DFT results

## Mn3CdN (Pm-3m), on the lattice of Mn3ZnN
LDA (VWN) results
net spin moment: 1.35 μB per atom

## Mo₃S₅Te (No. 8)
GFN1-xTB (tight binding) results
remark: doubtful: it relaxed to a cell whose proportions differ from the given one's by over 8%
direction-averaged hole mass mh (harmonic mean): 0.832 m₀
G_VRH: 42.32 GPa
Hill-averaged Young's modulus: 104.4 GPa
polycrystalline Poisson's ratio ν (Hill average): 0.234